r²SCAN+rVV10 gives one HF molecule in low-density amorphous SiO$_{2}$ (at one cell's bottleneck, in a ring of 11 Si and 11 O atoms, centred 2.4 Å from the nearest atom of the undisturbed glass, closest contact H to O 1.67 Å, at the transition state) (remark: the glass is a bond-switching model; one of the path's saddles is unconfirmed, so the barrier may be too low) a sum of the net Bader charges of the molecule's atoms of -0.03 e, a molecular bond length of 0.948 Å, a largest atomic displacement u$_{max}$ (glass atoms only) of 0.50 Å and a glass strain energy of 0.17 eV.

r²SCAN+rVV10 gives one Cl2 molecule in organosilicate glass (SiCOH) with CH3/Si = 2/3 (Si$_{27}$C$_{18}$O$_{45}$H$_{54}$ model) (at one cell's lowest site, centred 2.41 Å from the nearest atom of the undisturbed glass, closest contact Cl to H 2.86 Å, at rest) (remark: the glass is a bond-switching model; for the intact gas, which may also react with the glass) a sum of the net Bader charges of the molecule's atoms of 0.00 e, a molecular bond length of 1.981 Å, a largest atomic displacement u$_{max}$ (glass atoms only) of 1.72 Å and a glass strain energy of 0.10 eV.